Simulation summary

Y6Si2PSe3 [C2/m, No. 12] / r2SCAN meta-GGA / interband ε2 (3 eV): 7.7 / interband ε2 (5 eV): 7.0
Ac-Ni-Ga compound AcNiGa2 [Cmmm, No. 65] / r2SCAN meta-GGA / interband ε2 (3 eV): 13 / interband ε2 (5 eV): 7.8
Ca3Pd2In3 [P-62m] / r2SCAN meta-GGA / interband ε2 (0.5 eV): 138 / interband ε2 (0.75 eV): 60 / interband ε2 (1 eV): 31 / interband ε2 (1.25 eV): 22 / interband ε2 (1.5 eV): 12 / interband ε2 (2 eV): 12
Sc-Rh-Pt compound Sc4Rh3Pt [R-3m, No. 166] / r2SCAN meta-GGA / interband ε2 (0.5 eV): 64 / interband ε2 (0.75 eV): 25 / interband ε2 (1 eV): 21 / interband ε2 (1.25 eV): 15 / interband ε2 (1.5 eV): 14 / interband ε2 (2 eV): 8.8
LaAu4In [F-43m] / r2SCAN meta-GGA / interband ε2 (3 eV): 12 / interband ε2 (5 eV): 5.3
Sr3Ga4Ge4 (strontium gallium germanide) [C2/m, No. 12] / r2SCAN meta-GGA / interband ε2 (0.5 eV): 42 / interband ε2 (0.75 eV): 24 / interband ε2 (1 eV): 21 / interband ε2 (1.25 eV): 15 / interband ε2 (1.5 eV): 14 / interband ε2 (2 eV): 18
Pd-Au-Sn compound Pd12AuSn3 [P4/mmm, No. 123] / r2SCAN meta-GGA / interband ε2 (0.5 eV): 97 / interband ε2 (0.75 eV): 65 / interband ε2 (1 eV): 41 / interband ε2 (1.25 eV): 45 / interband ε2 (1.5 eV): 37 / interband ε2 (2 eV): 23
Ti2Cr3Si (titanium chromium silicide) [R-3m, No. 166] / r2SCAN meta-GGA / interband ε2 (0.5 eV): 60 / interband ε2 (0.75 eV): 49 / interband ε2 (1 eV): 38 / interband ε2 (1.25 eV): 37 / interband ε2 (1.5 eV): 38 / interband ε2 (2 eV): 28